Calculated properties

Calculations on Al1 Mg1 Zn11 [C2/m, No. 12] with r²SCAN yield an abs(CQ) for Al of 1.92 MHz and a highest nuclear quadrupole resonance frequency of aluminum of 0.573 MHz.

With r²SCAN, we obtain for Na2LiAgSe2 [Ibam] an abs(CQ) for Li of 0.043 MHz, a highest nuclear quadrupole resonance frequency of lithium of 0.022 MHz, a principal EFG component Vzz at the Ag site of -0.47 ×10²¹ V/m², an electric field gradient asymmetry η at the silver nucleus of 0.31, a principal EFG component Vzz at the Se site of 11.0 ×10²¹ V/m² and an electric field gradient asymmetry η at the selenium nucleus of 0.47.

With r2SCAN+rVV10, we obtain for 1T-HfS2 an abs(CQ) for S of 0.698 MHz and a highest nuclear quadrupole resonance frequency of sulfur of 0.349 MHz.

With r2SCAN+rVV10, we obtain for KAgTcBr6 [P-31c] an abs(CQ) for Br of 235 MHz and a highest nuclear quadrupole resonance frequency of bromine of 119 MHz.

With r2SCAN+rVV10, we obtain for As1 Cs1 Cu1 Rb1 [Ama2, No. 40] an abs(CQ) for Rb of 10.2 MHz, a highest nuclear quadrupole resonance frequency of rubidium of 5.15 MHz, a principal EFG component Vzz at the Cu site of -9.36 ×10²¹ V/m², an electric field gradient asymmetry η at the copper nucleus of 0.10, an abs(CQ) for Cu of 49.8 MHz and a highest nuclear quadrupole resonance frequency of copper of 24.9 MHz.

With r²SCAN, we obtain for Fe6 Ga1 Zn2 [C2/m, No. 12] an abs(CQ) for Ga of 17.0 MHz and a highest nuclear quadrupole resonance frequency of gallium of 8.51 MHz.

With r²SCAN, we obtain for InAl2F9 [P321] an abs(CQ) for Al of 0.178 MHz and a highest nuclear quadrupole resonance frequency of aluminum of 0.053 MHz.

With r²SCAN, we obtain for BaGaAsF [P4/nmm] an abs(CQ) for Ga of 6.47 MHz, a highest nuclear quadrupole resonance frequency of gallium of 3.23 MHz, a principal EFG component Vzz at the As site of -10.6 ×10²¹ V/m², an electric field gradient asymmetry η at the arsenic nucleus of 0.00, an abs(CQ) for As of 80.0 MHz and a highest nuclear quadrupole resonance frequency of arsenic of 40.0 MHz.

With r2SCAN+rVV10, we obtain for As1 Ba1 [Immm, No. 71] an abs(CQ) for As of 218 MHz and a highest nuclear quadrupole resonance frequency of arsenic of 109 MHz.

Calculations on TiMnRhAl [I-4m2] with r²SCAN yield an abs(CQ) for Mn of 2.28 MHz, a highest nuclear quadrupole resonance frequency of manganese of 0.684 MHz, a principal EFG component Vzz at the Rh site of 0.68 ×10²¹ V/m², an electric field gradient asymmetry η at the rhodium nucleus of 0.00, a principal EFG component Vzz at the Al site of -0.38 ×10²¹ V/m² and an electric field gradient asymmetry η at the aluminum nucleus of 0.19.

Calculations on ZrNbAlC [P63mc] with r²SCAN yield an abs(CQ) for Nb of 5.29 MHz, a highest nuclear quadrupole resonance frequency of niobium of 0.882 MHz, a principal EFG component Vzz at the Al site of -4.66 ×10²¹ V/m², an electric field gradient asymmetry η at the aluminum nucleus of 0.00, an abs(CQ) for Al of 16.5 MHz and a highest nuclear quadrupole resonance frequency of aluminum of 4.95 MHz.

With r2SCAN+rVV10, we obtain for Ca1 Ge1 S2 [P21/m, No. 11] an abs(CQ) for Ge of 35.0 MHz and a highest nuclear quadrupole resonance frequency of germanium of 5.78 MHz.

Calculations on Al2 Mg1 Ni2 [P4/mbm, No. 127] with r²SCAN yield an abs(CQ) for Ni of 8.39 MHz, a highest nuclear quadrupole resonance frequency of nickel of 4.38 MHz, a principal EFG component Vzz at the Al site of 1.48 ×10²¹ V/m², an electric field gradient asymmetry η at the aluminum nucleus of 0.46, an abs(CQ) for Al of 5.23 MHz and a highest nuclear quadrupole resonance frequency of aluminum of 1.51 MHz.

Calculations on C8H4BrNO3 [Pna21, No. 33] with r2SCAN+rVV10 yield an abs(CQ) for Br of 567 MHz and a highest nuclear quadrupole resonance frequency of bromine of 284 MHz.

With r2SCAN+rVV10, we obtain for Al1 Ga1 Mg1 Se2 Te2 [P1, No. 1] an abs(CQ) for Ga of 3.23 MHz, a highest nuclear quadrupole resonance frequency of gallium of 1.68 MHz, a principal EFG component Vzz at the Al site of 0.48 ×10²¹ V/m², an electric field gradient asymmetry η at the aluminum nucleus of 0.57, an abs(CQ) for Al of 1.69 MHz and a highest nuclear quadrupole resonance frequency of aluminum of 0.481 MHz.

With r2SCAN+rVV10, we obtain for Sb2 Yb1 Zn2 [P-3m1, No. 164] an abs(CQ) for Sb of 56.7 MHz and a highest nuclear quadrupole resonance frequency of antimony of 17.0 MHz.

Calculations on NiAu2ScO6 [C2/c] with r2SCAN+U yield an abs(CQ) for Sc of 35.6 MHz and a highest nuclear quadrupole resonance frequency of scandium of 7.33 MHz.

Calculations on Co2 Mo1 Ti3 [P4/mmm, No. 123] with r²SCAN yield an abs(CQ) for Co of 27.2 MHz and a highest nuclear quadrupole resonance frequency of cobalt of 5.83 MHz.

Calculations on Mg2 Rh1 Sr1 Zn1 [P4/mmm, No. 123] with r²SCAN yield an abs(CQ) for Mg of 16.2 MHz, a highest nuclear quadrupole resonance frequency of magnesium of 4.85 MHz, a principal EFG component Vzz at the Rh site of -6.16 ×10²¹ V/m², an electric field gradient asymmetry η at the rhodium nucleus of 0.00, a principal EFG component Vzz at the Zn site of -11.5 ×10²¹ V/m² and an electric field gradient asymmetry η at the zinc nucleus of 0.00.

Calculations on HfVSi [Pnma] with r²SCAN yield an abs(CQ) for V of 2.93 MHz, a highest nuclear quadrupole resonance frequency of vanadium of 0.595 MHz, a principal EFG component Vzz at the Si site of -0.99 ×10²¹ V/m² and an electric field gradient asymmetry η at the silicon nucleus of 0.44.

With r²SCAN, we obtain for Au1 Ti1 Zn1 [P63/mmc, No. 194] an abs(CQ) for Zn of 20.0 MHz and a highest nuclear quadrupole resonance frequency of zinc of 6.00 MHz.

Calculations on BiGaO3 [Pnma] with r²SCAN yield an abs(CQ) for Ga of 1.40 MHz and a highest nuclear quadrupole resonance frequency of gallium of 0.799 MHz.

With r²SCAN, we obtain for Al1 Ga2 Mg1 [Pnma, No. 62] an abs(CQ) for Al of 4.86 MHz and a highest nuclear quadrupole resonance frequency of aluminum of 1.29 MHz.

Calculations on Rb2PaI2Cl4 [I4/mmm] with r2SCAN+rVV10 yield an abs(CQ) for I of 90.4 MHz, a highest nuclear quadrupole resonance frequency of iodine of 27.1 MHz, a principal EFG component Vzz at the Cl site of -0.70 ×10²¹ V/m², an electric field gradient asymmetry η at the chlorine nucleus of 0.53, an abs(CQ) for Cl of 1.37 MHz and a highest nuclear quadrupole resonance frequency of chlorine of 0.718 MHz.